First-principles data

Cu<sub>6</sub>InAl<sub>6</sub> (Immm, #71); r2SCAN meta-GGA; number of 3d electrons per copper atom in filled states 9.7; barycentre of the filled part of the Cu 3d band referenced to the Fermi energy -3.93 eV; number of 5s electrons per indium atom in filled states 1.1; barycentre of the filled part of the In 5s band referenced to the Fermi energy -5.02 eV; number of 5p electrons per indium atom in filled states 2.0; barycentre of the filled part of the In 5p band referenced to the Fermi energy -4.64 eV
CaMg<sub>3</sub>SiN<sub>4</sub> (I4<sub>1</sub>/a, #88); r2SCAN meta-GGA; number of 3p electrons per silicon atom in filled states 1.1; barycentre of the filled part of the Si 3p band referenced to the valence band edge E<sub>v</sub> -3.77 eV; number of 2p electrons per nitrogen atom in filled states 4.9; barycentre of the filled part of the N 2p band referenced to the valence band edge E<sub>v</sub> -2.05 eV
Li<sub>2</sub>UPuF<sub>8</sub> (I-4, #82); r²SCAN+U; number of 6d electrons per uranium atom in filled states 0.9; barycentre of the filled part of the U 6d band referenced to the valence band edge E<sub>v</sub> -7.63 eV; number of 5f electrons per uranium atom in filled states 3.2; barycentre of the filled part of the U 5f band referenced to the valence band edge E<sub>v</sub> -0.07 eV; number of 6d electrons per plutonium atom in filled states 0.9; barycentre of the filled part of the Pu 6d band referenced to the valence band edge E<sub>v</sub> -7.64 eV
C<sub>18</sub>H<sub>16</sub>N<sub>2</sub>O<sub>6</sub> (P-1, #2); r²SCAN+rVV10; number of 2p electrons per carbon atom in filled states 2.6; barycentre of the filled part of the C 2p band referenced to the valence band edge E<sub>v</sub> -5.10 eV; number of 1s electrons per hydrogen atom in filled states 0.6; barycentre of the filled part of the H 1s band referenced to the valence band edge E<sub>v</sub> -6.35 eV; number of 2p electrons per oxygen atom in filled states 4.7; barycentre of the filled part of the O 2p band referenced to the valence band edge E<sub>v</sub> -4.39 eV
Cs6Au2ICl3 (C2/m); r²SCAN+rVV10; number of 5p electrons per cesium atom in filled states 6.0; barycentre of the filled part of the Cs 5p band referenced to the valence band edge E<sub>v</sub> -7.36 eV; number of 5d electrons per gold atom in filled states 10; barycentre of the filled part of the Au 5d band referenced to the valence band edge E<sub>v</sub> -1.05 eV; number of 5p electrons per iodine atom in filled states 5.7; barycentre of the filled part of the I 5p band referenced to the valence band edge E<sub>v</sub> -0.89 eV
Cs3GdV2O8 (P-3m1); r2SCAN meta-GGA; number of 5p electrons per cesium atom in filled states 5.9; barycentre of the filled part of the Cs 5p band referenced to the valence band edge E<sub>v</sub> -6.38 eV; number of 5d electrons per gadolinium atom in filled states 1.2; barycentre of the filled part of the Gd 5d band referenced to the valence band edge E<sub>v</sub> -2.38 eV; number of 4f electrons per gadolinium atom in filled states 7.1; barycentre of the filled part of the Gd 4f band referenced to the valence band edge E<sub>v</sub> -2.06 eV
Fe<sub>12</sub>Ge<sub>3</sub>As<sub>2</sub> (R32, #155); r2SCAN meta-GGA; number of 4s electrons per arsenic atom in filled states 1.7; barycentre of the filled part of the As 4s band referenced to the Fermi energy -12.07 eV; number of 4p electrons per arsenic atom in filled states 4.0; barycentre of the filled part of the As 4p band referenced to the Fermi energy -4.67 eV
calcium ferrite-type MgAl2O4 (Pnma); r2SCAN meta-GGA; number of 3p electrons per aluminum atom in filled states 0.7; barycentre of the filled part of the Al 3p band referenced to the valence band edge E<sub>v</sub> -3.82 eV; number of 2p electrons per oxygen atom in filled states 5.2; barycentre of the filled part of the O 2p band referenced to the valence band edge E<sub>v</sub> -2.55 eV
Ca2FeAl2Si3O13 (P21/m); r²SCAN+U; number of 3d electrons per iron atom in filled states 5.6; barycentre of the filled part of the Fe 3d band referenced to the valence band edge E<sub>v</sub> -5.77 eV; number of 3p electrons per aluminum atom in filled states 0.6; barycentre of the filled part of the Al 3p band referenced to the valence band edge E<sub>v</sub> -4.46 eV; number of 3p electrons per silicon atom in filled states 0.9; barycentre of the filled part of the Si 3p band referenced to the valence band edge E<sub>v</sub> -4.62 eV
AuGeTe4 (C2/m); r²SCAN+rVV10; number of 5d electrons per gold atom in filled states 9.5; barycentre of the filled part of the Au 5d band referenced to the Fermi energy -5.01 eV; number of 4s electrons per germanium atom in filled states 1.7; barycentre of the filled part of the Ge 4s band referenced to the Fermi energy -8.20 eV; number of 4p electrons per germanium atom in filled states 2.5; number of 5s electrons per tellurium atom in filled states 1.9
TaRu<sub>5</sub> (P-62m, #189); r2SCAN meta-GGA; number of 5d electrons per tantalum atom in filled states 3.8; barycentre of the filled part of the Ta 5d band referenced to the Fermi energy -2.73 eV; number of 4d electrons per ruthenium atom in filled states 7.2; barycentre of the filled part of the Ru 4d band referenced to the Fermi energy -2.86 eV
PbGaPuO<sub>5</sub> (C2/c, #15); r²SCAN+U; number of 2p electrons per oxygen atom in filled states 4.8; barycentre of the filled part of the O 2p band referenced to the valence band edge E<sub>v</sub> -2.52 eV
LiRaBS3 (P21/c); r2SCAN meta-GGA; number of 2p electrons per boron atom in filled states 2.3; number of 3p electrons per sulfur atom in filled states 4.9; barycentre of the filled part of the S 3p band referenced to the valence band edge E<sub>v</sub> -2.14 eV
C<sub>8</sub>H<sub>18</sub>N<sub>4</sub>O<sub>5</sub> (C2, #5); r²SCAN+rVV10; number of 2p electrons per carbon atom in filled states 2.6; barycentre of the filled part of the C 2p band referenced to the valence band edge E<sub>v</sub> -5.82 eV; number of 1s electrons per hydrogen atom in filled states 0.6; barycentre of the filled part of the H 1s band referenced to the valence band edge E<sub>v</sub> -6.43 eV; number of 2p electrons per oxygen atom in filled states 4.6; barycentre of the filled part of the O 2p band referenced to the valence band edge E<sub>v</sub> -4.05 eV
C<sub>6</sub>H<sub>4</sub>F<sub>3</sub>N (P2<sub>1</sub>2<sub>1</sub>2<sub>1</sub>, #19); r²SCAN+rVV10; number of 2p electrons per carbon atom in filled states 2.5; barycentre of the filled part of the C 2p band referenced to the valence band edge E<sub>v</sub> -5.84 eV; number of 1s electrons per hydrogen atom in filled states 0.6; barycentre of the filled part of the H 1s band referenced to the valence band edge E<sub>v</sub> -7.12 eV; number of 2p electrons per nitrogen atom in filled states 4.1; barycentre of the filled part of the N 2p band referenced to the valence band edge E<sub>v</sub> -5.73 eV
LaRuPd<sub>2</sub>Al<sub>4</sub> (R-3m, #166); r2SCAN meta-GGA; number of 4d electrons per palladium atom in filled states 9.3; barycentre of the filled part of the Pd 4d band referenced to the Fermi energy -4.11 eV; number of 3p electrons per aluminum atom in filled states 2.1; barycentre of the filled part of the Al 3p band referenced to the Fermi energy -3.47 eV
MoCrB (Pmma, #51); r2SCAN meta-GGA; number of 4d electrons per molybdenum atom in filled states 5.1; barycentre of the filled part of the Mo 4d band referenced to the Fermi energy -3.44 eV; number of 3d electrons per chromium atom in filled states 5.1; barycentre of the filled part of the Cr 3d band referenced to the Fermi energy -2.34 eV; number of 2p electrons per boron atom in filled states 2.5; barycentre of the filled part of the B 2p band referenced to the Fermi energy -4.29 eV
NpSi2 (I41/amd); r2SCAN meta-GGA; number of 6d electrons per neptunium atom in filled states 2.6; barycentre of the filled part of the Np 6d band referenced to the Fermi energy -3.37 eV; number of 5f electrons per neptunium atom in filled states 4.2; barycentre of the filled part of the Np 5f band referenced to the Fermi energy -1.02 eV; number of 3p electrons per silicon atom in filled states 2.7; barycentre of the filled part of the Si 3p band referenced to the Fermi energy -4.15 eV
CuFe<sub>2</sub>I<sub>6</sub>Br<sub>2</sub> (P-1, #2); r²SCAN+U+rVV10; number of 4p electrons per bromine atom in filled states 5.4; barycentre of the filled part of the Br 4p band referenced to the valence band edge E<sub>v</sub> -1.64 eV
NaAgTiBr<sub>6</sub> (P312, #149); r²SCAN+rVV10; number of 4d electrons per silver atom in filled states 9.9; barycentre of the filled part of the Ag 4d band referenced to the valence band edge E<sub>v</sub> -2.16 eV; number of 3d electrons per titanium atom in filled states 2.5; barycentre of the filled part of the Ti 3d band referenced to the valence band edge E<sub>v</sub> -3.22 eV; number of 4p electrons per bromine atom in filled states 5.4; barycentre of the filled part of the Br 4p band referenced to the valence band edge E<sub>v</sub> -2.49 eV
K<sub>4</sub>Ru<sub>2</sub>OCl<sub>10</sub> (I4/mmm, #139); r²SCAN+rVV10; number of 3p electrons per potassium atom in filled states 6.0; barycentre of the filled part of the K 3p band referenced to the valence band edge E<sub>v</sub> -12.18 eV; number of 4d electrons per ruthenium atom in filled states 6.3; barycentre of the filled part of the Ru 4d band referenced to the valence band edge E<sub>v</sub> -2.77 eV; number of 2p electrons per oxygen atom in filled states 4.5; barycentre of the filled part of the O 2p band referenced to the valence band edge E<sub>v</sub> -6.20 eV
TaAlGe (Fdd2, #43); r2SCAN meta-GGA; number of 5d electrons per tantalum atom in filled states 4.3; barycentre of the filled part of the Ta 5d band referenced to the Fermi energy -2.10 eV; number of 3p electrons per aluminum atom in filled states 2.1; barycentre of the filled part of the Al 3p band referenced to the Fermi energy -3.84 eV; number of 4s electrons per germanium atom in filled states 1.3; barycentre of the filled part of the Ge 4s band referenced to the Fermi energy -8.64 eV
EuYAuTe<sub>3</sub> (Cmcm, #63); r²SCAN+rVV10; number of 5d electrons per europium atom in filled states 1.4; number of 4f electrons per europium atom in filled states 7.0; barycentre of the filled part of the Eu 4f band referenced to the valence band edge E<sub>v</sub> -0.17 eV; number of 4d electrons per yttrium atom in filled states 1.9; number of 5d electrons per gold atom in filled states 9.7; barycentre of the filled part of the Au 5d band referenced to the valence band edge E<sub>v</sub> -4.98 eV
MgB (R-3m); r2SCAN meta-GGA; number of 2p electrons per boron atom in filled states 3.0; barycentre of the filled part of the B 2p band referenced to the Fermi energy -4.12 eV
C<sub>14</sub>H<sub>20</sub>MnN<sub>2</sub>O<sub>14</sub> (P-1, #2); r²SCAN+U+rVV10; number of 2p electrons per nitrogen atom in filled states 1.8; barycentre of the filled part of the N 2p band referenced to the valence band edge E<sub>v</sub> -8.85 eV; number of 1s electrons per hydrogen atom in filled states 0.5; barycentre of the filled part of the H 1s band referenced to the valence band edge E<sub>v</sub> -7.14 eV; number of 3d electrons per manganese atom in filled states 5.2; barycentre of the filled part of the Mn 3d band referenced to the valence band edge E<sub>v</sub> -1.83 eV
TiRh<sub>3</sub>Ga<sub>2</sub> (Cmmm, #65); r2SCAN meta-GGA; number of 3d electrons per titanium atom in filled states 2.7; barycentre of the filled part of the Ti 3d band referenced to the Fermi energy -3.18 eV; number of 4d electrons per rhodium atom in filled states 8.4; barycentre of the filled part of the Rh 4d band referenced to the Fermi energy -3.32 eV; number of 4s electrons per gallium atom in filled states 1.0; barycentre of the filled part of the Ga 4s band referenced to the Fermi energy -8.06 eV
Mg<sub>2</sub>Ni<sub>3</sub>Ge (P6<sub>3</sub>/mmc, #194); r2SCAN meta-GGA; number of 3d electrons per nickel atom in filled states 9.0; barycentre of the filled part of the Ni 3d band referenced to the Fermi energy -1.87 eV; number of 4s electrons per germanium atom in filled states 1.6; barycentre of the filled part of the Ge 4s band referenced to the Fermi energy -9.37 eV; number of 4p electrons per germanium atom in filled states 3.5; barycentre of the filled part of the Ge 4p band referenced to the Fermi energy -4.15 eV
Ni<sub>3</sub>Fe<sub>2</sub>Sb(PO<sub>4</sub>)<sub>6</sub> (R3, #146); r²SCAN+U; number of 5p electrons per antimony atom in filled states 1.1; barycentre of the filled part of the Sb 5p band referenced to the Fermi energy -7.57 eV; number of 3p electrons per phosphorus atom in filled states 1.1; barycentre of the filled part of the P 3p band referenced to the Fermi energy -5.62 eV; number of 2p electrons per oxygen atom in filled states 5.1; barycentre of the filled part of the O 2p band referenced to the Fermi energy -3.53 eV
Y<sub>4</sub>Rh<sub>3</sub>Au (P4/mmm, #123); r2SCAN meta-GGA; number of 4d electrons per yttrium atom in filled states 2.0; barycentre of the filled part of the Y 4d band referenced to the Fermi energy -2.51 eV; number of 4d electrons per rhodium atom in filled states 8.4; barycentre of the filled part of the Rh 4d band referenced to the Fermi energy -2.39 eV; number of 5d electrons per gold atom in filled states 9.5; barycentre of the filled part of the Au 5d band referenced to the Fermi energy -5.43 eV
C<sub>10</sub>H<sub>10</sub>N<sub>5</sub>O<sub>6</sub>V (P-1, #2); r²SCAN+rVV10; number of 2p electrons per nitrogen atom in filled states 3.7; barycentre of the filled part of the N 2p band referenced to the valence band edge E<sub>v</sub> -4.85 eV; number of 1s electrons per hydrogen atom in filled states 0.6; barycentre of the filled part of the H 1s band referenced to the valence band edge E<sub>v</sub> -6.29 eV
K<sub>2</sub>SiN<sub>2</sub> (Ibam, #72); r2SCAN meta-GGA; number of 3p electrons per potassium atom in filled states 5.9; barycentre of the filled part of the K 3p band referenced to the valence band edge E<sub>v</sub> -14.74 eV; number of 3p electrons per silicon atom in filled states 1.1; barycentre of the filled part of the Si 3p band referenced to the valence band edge E<sub>v</sub> -4.12 eV; number of 2p electrons per nitrogen atom in filled states 4.6; barycentre of the filled part of the N 2p band referenced to the valence band edge E<sub>v</sub> -2.60 eV
CaLaPt<sub>4</sub>Sn<sub>2</sub> (P-6m2, #187); r2SCAN meta-GGA; number of 5d electrons per lanthanum atom in filled states 2.1; barycentre of the filled part of the La 5d band referenced to the Fermi energy -2.85 eV; number of 4f electrons per lanthanum atom in filled states 0.2; barycentre of the filled part of the La 4f band referenced to the Fermi energy -2.33 eV; number of 5d electrons per platinum atom in filled states 9.1; barycentre of the filled part of the Pt 5d band referenced to the Fermi energy -3.18 eV